{"compound": "Na2CoS2", "space_group": "Ibam", "method": "optB88-vdW", "net spin moment [μB/atom]": 0.58}
{"compound": "ordered Ta₀.₂₅Nb₀.₇₅As₀.₅P₀.₅", "space_group": "Cm, #8", "system": "+0.75% (001) biaxial strain", "method": "DFT (PBEsol)", "atomic volume [A^3/atom]": 16.4}
{"compound": "In₃NP₂", "space_group": "P3m1, #156", "system": "+1.6% (0001) biaxial strain", "method": "DFT (r2SCAN)", "perpendicular strain ε_⊥ along the (0001) normal [%]": -0.918}
{"compound": "Pb7SSe5Te", "space_group": "R3m", "system": "+3% uniaxial strain along [0001]", "method": "GFN1-xTB (tight binding)", "atomic volume [A^3/atom]": 26.5}